amorphous mixed oxide of indium, gallium and zinc in the atomic proportions 10:1:1, O atom (bonded to 3 In and 1 Zn at 2.03 to 2.37 Å), quenched sample no. 5, free of defects by r2SCAN (remark: such values missed their lab check; a learned potential made the glass) → C_Q (e²qQ/h) of ¹⁷O 2.44 MHz, asymmetry parameter η of the electric field gradient tensor 0.36
Sr-substituted polar orthorhombic Hf0.5Zr0.5O2 with Sr on 3.12% of cation sites and 1.56% of the O sites vacant to compensate it, (001) film, -2% biaxial strain, Zr16Hf15SrO63 SQS cell, homogeneous polarization switching via Pbcm with O crossing the cation planes by r2SCAN+rVV10 → mean anion travel with respect to the cation sublattice 0.674 angstrom, mean effective charge of an anion over its switching displacement -1.97 e
WCl5/β-Ga2O3(010) adsorption system, bare surface, coverage 0.73 per nm², reacted: split into WCl4 (on Ga and O) and Cl (on Ga), 1 W-Cl bond opened by ωB97M-V//r2SCAN+rVV10 (remark: not checked against measurements; the surface is metastable, as it has a lower form; other products may be lower) → reactive adsorption energy E_ads vs. gas-phase adsorbate (more negative = stronger binding) -5.26 eV
Ru(0001) surface with a monolayer of hydrogen adsorbed at fcc hollow sites, C atom (in a molecule with no bond to the surface; bonded to 3 C) of intact adsorbed benzaldehyde, adsorbate coverage of 0.99 per nm² by r2SCAN+rVV10 → shortest C–C bond length 1.40 angstrom, largest bonded C–C distance 1.47 angstrom, height above the topmost non-hydrogen atom of the adsorbate-free surface 3.7 angstrom
gaseous PMe2(SiMe3), name: dimethyl(trimethylsilyl)phosphine by B2GP-PLYP-D3(BJ)//ωB97X-D3(BJ) (remark: not checked against measurements) → vertical ionization energy 7.97 eV, first adiabatic ionization energy 7.21 eV
adsorbed CHCHCHCHCCHCH splitting into adsorbed CHCHCHCHC and C2H2 on the η2-CuAl(001) slab (Al/Cu-terminated, axes b < c < a) by harmonic transition-state theory on RPBE//rev-vdW-DF2 (remark: the surface itself rearranges; only an estimate, as no saddle converged) → log10(kf/s⁻¹) at 200 °C -7.0, log10(kf/s⁻¹) at 300 °C -3.4, log10(kf/s⁻¹) at 400 °C -0.8, common logarithm of the rate constant of the back reaction in s⁻¹ per site, at 300 °C and unit coverages -3.9
GaSb (110) surface, no adsorbates, etch step (*F)(*SbH)GaF2 → the surface without it + GaF3(g) (GaF3 leaving; once the site has reacted with 3 HF), 1.58 nm^2 surface supercell by ωB97M-V//r2SCAN+rVV10 (remark: not checked against measurements; no saddle was found) → activation energy 1.63 eV
monoclinic hafnium oxide, Ba–Ta complex (Ba_Hf–Ta_Hf), spin state with total moment 0 μB for defect charge -1 and 1 μB for defect charge -2 by HSE06 + one-dimensional multiphonon theory (remark: such values missed their lab check badly, and real capture can be far faster) → electron-capture cross section of the -1 charge state at 300 K, direct multiphonon process 2.5e-16 cm², electron-capture cross section of the -1 charge state at 150 K, direct multiphonon process 7.1e-17 cm², electron-capture cross section of the -1 charge state at 450 K, direct multiphonon process 4.1e-16 cm², Cn (300 K, direct multiphonon capture, defect charge q = -1 before capture) 2.4e-09 cm³/s, Ea of the electron capture cross section around 300 K, defect initially in charge state -1 0.04 eV
(2×1)-reconstructed Ge(100) surface with each dimer capped by one OH and one H and all OH on the same side of the row, band of the Hf-N stretch of N bonded to two C and Hf (mixed with the rock of CH3 bonded to C; the highest in wavenumber of 3 such; one mode per cell) at the reacting site after the step O-H* + Hf(NEtMe)4 → O-Hf(NEtMe)3* + HNEtMe, supercell cross-section 1.3 nm² by r2SCAN+rVV10 (remark: the product may have lower forms) → harmonic wavenumber 572 cm-1, harmonic wavenumber with deuterium substituted for hydrogen 498 cm-1
γ-indium monoselenide, Au in an interstitial position (Au_i) by G₀W₀@r2SCAN + r2SCAN+rVV10 relaxation energies (remark: a lower state may be missing; spin-orbit coupling matters here, and is left out; less sure for a partly filled d or f shell; a charge may not be stable; not converged with the cell's size; not checked against measurements) → transition level ε(0/−) measured from the VBM 1.17 eV
S_O defect near the amorphous HfO2/1L MoS2 interface, 0.9 Å into the amorphous HfO2 from interface 2, at a site bonded to 3 Hf, Fermi level at the VBM of monolayer MoS2, against orthorhombic S8 and O2 molecules by r2SCAN+rVV10 (remark: one site in one model; a nearby site is lower; a lower state of another sort isn't counted; includes a wider rearrangement of the stack; not checked against measurements) → ΔHf (q = +2) 0.37 eV
a single Ti adatom on Au(111) under 1.5% of biaxial compression by r2SCAN+rVV10 → minimum adatom–Au distance at the TS of the lowest-barrier hop 2.55 angstrom, perpendicular height at the transition state for the most favourable hop, referenced to the clean surface's highest atom 1.92 angstrom, QTAIM (Bader) charge at the saddle point of the lowest-barrier hop 1.21 e, adatom spin moment magnitude (Hirshfeld) at the lowest-barrier hopping saddle point 1.86 μB
amorphous Ga-Zn-O with Ga:Zn = 1:1, O atom (neighbours Ga at 1.77 Å (which has 4 O), Ga at 1.78 Å (4 O)), quenched structure 8, no defects, broadening of 1 eV, energy axis shifted so the ZnO peak matches experiment by r2SCAN with a full core hole (remark: such values missed their lab check; a learned potential made the glass) → O K-edge absorption onset at a cross section of 0.25 Mb 531.81 eV, centroid energy of the O K-edge absorption spectrum between 528 and 548 eV 538.63 eV, O K-edge NEXAFS peak position (1st of 3) 534.7 eV, E_peak (O K-edge XAS, 2nd of 3 peaks) 542.7 eV, energy of the 3rd of 3 peaks in the O K-edge XAS spectrum 545.5 eV
Zr at the coincidence interface of Ru(0001) with bcc Ta(110), one solute atom per 0.76 nm², matched at 6:5 surface cells, rotated by 19.5°, Ta strained by 0.2% and -1.8% by RPBE (remark: the same calculation in r2SCAN missed its lab check; an idealized interface, with no sites tried inside the Ta; the conductor would break within itself first) → Rice-Wang change in work of separation per solute atom, solute on the Ta fracture surface (negative if embrittling) 1.03 eV
In0.5Ga0.5As (110) surface, no adsorbates, etch step *InF2 + HF(g) → *InF2-F + H (on 1 As), where F is shared with Ga (HF splitting its H-F bond; once the site has reacted with 2 HF), 1.46 nm^2 surface supercell by rev-vdW-DF2//r2SCAN+rVV10 (remark: not checked against measurements; the alloy is an ordered stand-in) → E(product) − E(separated reactants) -0.60 eV
amorphous In-Ga-Zn oxide (In:Ga:Zn = 1:2:1), O atom (bonded to 3 Ga; 2.85 Å from the defect) at interstitial H (charge +1; as a hydroxyl; nearest metals Ga at 2.3 Å, Ga at 2.4 Å, In at 2.8 Å, Ga at 2.9 Å and In at 3.0 Å) by r2SCAN (remark: such values missed their lab check; a learned potential made the glass; includes a lasting rearrangement of the glass; the sign means little, as η is near 1) → C_Q (e²qQ/h) of ¹⁷O 5.58 MHz, asymmetry parameter η of the electric field gradient tensor 0.94
amorphous In-Ga-O with In:Ga = 1:2, O atom (bonded to 1 In and 2 Ga at 1.86 to 2.26 Å), quenched sample no. 3, free of defects by r2SCAN (remark: such values missed their lab check; a learned potential made the glass) → C_Q (e²qQ/h) of ¹⁷O 5.44 MHz, asymmetry parameter η of the electric field gradient tensor 0.18
H elimination from adsorbed cyclo[C(CH3)CHCCHCH] to cyclo[C(CH2)CHCCHCH]* and H* on the D0₂₃-ZrAl3(110) surface terminated by Al by r2SCAN+rVV10//rev-vdW-DF2 (remark: not checked against measurements) → reaction energy E_rxn, non-interacting separate adsorbates 0.27 eV
asymmetric 52.2° Σ75 (3 -4 0)/(2 -11 10) grain boundary of CsCl-type NiAl with interstitial oxygen, MLIP stability rank 2/141 (rank 1 most stable), solute coverage 0.81 atoms/nm² by r2SCAN (remark: not checked against measurements; counted from an added atom in the bulk, though it's lower there on a host's site; may depend on the cell's size) → segregation energy from an interstitial site in bulk NiAl (negative if bound) -1.94 eV
amorphous phase of In2O3, reaction In-O + NH3 → In-NH2 + H-O of one molecule with one In-O bond, one typical reaction site, bond length 2.24 Å, first shell of the attacked In: 6 O, of the leaving O: 4 In at 99°, 100° and 103° to the bond by PBE0-D3(BJ) on r2SCAN+rVV10 geometries (remark: a learned potential made the glass) → calculated electronic gap of the cell at k = 0 before the gas molecule enters 2.91 eV, calculated cell bandgap at the Γ point with the molecule adjacent, prior to reaction 2.55 eV
cadmium telluride [F-43m], substitutional Al on the Cd site at a perfect screw dislocation, Burgers vector 1/2⟨110⟩, line along ⟨110⟩, core structure: shuffle set, in the middle of a six-membered ring, one defect per 18.5 Å of line by r2SCAN → dNN(Al) at the dislocation core, q = +1 2.64 angstrom, q_Löwdin(Al) at the dislocation core, defect charge q = +1 0.23 e, distance of the lowest-energy site from the dislocation core centre, charge state +1 5.1 angstrom, excess Voronoi volume, in the undecorated dislocation core, of the lowest-energy site for defect charge +1 -2.5 %
lone Ru adatom on two epitaxial Co monolayers strained to the in-plane lattice of the underlying Rh(111) by transition-state theory on PBEsol (remark: not checked against measurements; a lower route may have been missed; it's partly embedded in the top layer; functionals disagree on its spin; the added element's arrangement is assumed) → per-path rate constant for hopping in the lowest-barrier direction at 25 °C 1100 s⁻¹, per-path rate constant for hopping in the lowest-barrier direction at 100 °C 93000 s⁻¹, per-path rate constant for hopping in the lowest-barrier direction at 250 °C 1.4e+07 s⁻¹, per-path rate constant for hopping in the lowest-barrier direction at 400 °C 2.3e+08 s⁻¹
hafnon (hafnium silicate), La–H complex (La_Hf–H_i), charge -1, spin 1/2, about C1 symmetry, nucleus: O with 1 Si at 1.64 Å and 2 Hf at 2.12 to 2.20 Å, 2.14 Å from the atom with the most spin by HSE06 (remark: this charge is never the stable one) → p contribution to the site's PAW-sphere spin magnetisation 0.037 electrons
rupture of the Si–O linkage of Si(CH2Cl)(CH3)2–OSiH3 by aqueous H3PO4, as a cluster model of a silylated oxide or low-k film, adduct-free direct pathway, 1 M etchant, 3 added explicit waters by B3LYP-D4/C-PCM (remark: this method missed its lab check) → Gibbs free energy at 25 °C of the upper point relative to the lower point (points taken from the ωB97M-V barrier) 112.7 kJ mol⁻¹